First-principles data

formula	space group	method	remark	ΔE_f [eV atom⁻¹]
hexagonal Ca4Nb2S9	P63/m	r2SCAN	-	-1.72
Sc4PAsBi2	P2/m	MS-B86bl	doubtful: it includes the strain energy of another functional's geometry	-1.09
rhombohedral SnGeSb2Se5	R3m	MS-PBEl	doubtful: it includes the strain energy of another functional's geometry	-0.18
cubic Mn3AuN	Pm-3m	HSE06	not the ground state	-0.38
tetragonal ordered MoGe0.4Si0.6	P4/mmm	LDA	doubtful: it includes the strain energy of another functional's geometry	-0.07
tetragonal Rb2Cd2F4BrCl	I4mm	PBEsol	-	-2.07
rhombohedral Al2GaAs3	R3	TPSS	-	-0.43
monoclinic ordered Zr0.5Ti0.5V5	C2/m	PET-OMat-S (machine-learned potential)	-	0.09
monoclinic ZrAuGa	C2/m	SevenNet-0 (machine-learned potential)	-	-0.58
tetragonal CaMg2Cu2	I4/mmm	HSE06	-	-0.08
hexagonal Mo2VC	P63/mmc	SCAN+rVV10	doubtful: it includes the strain energy of another functional's geometry	0.06
rhombohedral TiNb3Ru	R3m	MS0	-	-0.22